Calculated properties

crystal; system; method; remark; barrier height above an intermediate [eV]
fluorine-passivated β-Ga2O3(010) with 11.6 fluorine atoms per nm²; ligand transfer F* + HBr → Br* + HF, which hands Br to a top Ga atom (originally bonded to 3 F and 2 O), cell area 1.37 nm²; HSE06-D3(BJ)//r²SCAN+rVV10; "r2SCAN+rVV10 missed its lab check on barriers; the barrier may be largely the molecule's release from another site; the surface is metastable, as it has a lower form"; 0.09